HfNb2P (Cmcm), Mo substituting for Hf, 1 in 6 by MS-PBEl → DOS near EF (about ±0.4 eV) 0.472 states/eV per atom
MgSc2Al9 (P4/mmm, #123), hafnium atom occupying a scandium lattice site (HfSc), substituted fraction x = 1/8 by r²SCAN+SOC → energy of substitution 0.24 eV
LaPtInGa2 (P4/nmm, #129), (100) slab, 8.8 Å slab by optB86b-vdW → DOS near EF (about ±0.2 eV) 0.628 states/eV per atom
BeNi2Si (P4/mmm, #123), neutral nickel-on-silicon antisite defect (NiSi), 32 atoms per supercell by r²SCAN+rVV10 → DOS near EF (about ±0.4 eV) 0.473 states/eV per atom